Simulation summary

## heavily carbon-doped BAs (F-43m, 1.1×10²¹ dopant atoms/cm³ on 3.12% of the boron sites), periodic array of neutral dopants, at the undoped r2SCAN lattice, no spin-orbit coupling
r²SCAN results
remark: not checked against measurements
impurity scattering potential for electrons (rms matrix element times cell volume) at q = 0.66 Å⁻¹ and 0.01 eV from the conduction band edge: 52 eV Å³